Computed values

We ran r2SCAN with half a core hole on an O atom (neighbours Zn at 1.95 Å (which has 4 O), Zn at 2.03 Å (5 O), Zn at 2.11 Å (4 O), In at 2.19 Å (5 O); 1.75 Å from the defect) at an O vacancy (charge +2; the missing O was bonded to 1 In and 2 Zn; nearest metals Zn at 2.2 Å, In at 2.2 Å, Zn at 2.2 Å, Zn at 2.5 Å and Zn at 2.8 Å) in amorphous In-Zn oxide (In:Zn = 1:3) (1 eV broadening, energy scale calibrated to ZnO's measured peak) (remark: such values missed their lab check; a learned potential made the glass) and found that its onset of the O K-edge absorption (where the cross-section reaches 0.25 Mb) is 531.34 eV, its centroid of the O K-edge absorption (over 528 to 548 eV) is 538.47 eV, its peak energy of the O K-edge absorption (1st of 4 peaks) is 533.3 eV, its peak energy of the O K-edge absorption (2nd of 4 peaks) is 536.9 eV, its peak energy of the O K-edge absorption (3rd of 4 peaks) is 539.5 eV and its peak energy of the O K-edge absorption (4th of 4 peaks) is 544.7 eV.
We ran r2SCAN-D4/SMD//B3LYP-D4 on the aqueous cleavage of the Sn-O bond of Sn(OH)3-OSn(OH)3 (a cluster model of SnO2) by water (6 further explicit waters, in pure water, hydrolysis) (remark: this method missed its lab check; includes the metal's uptake of water; the metal may hold too few waters; forms with a further bridge, which can be much lower, were left out) and found that its Gibbs energy of the transition state relative to the separated reactants (Sn-O breaks, 25 °C) is -79.8 kJ/mol and its Gibbs energy of the product complex relative to the separated reactants (25 °C) is -113.1 kJ/mol.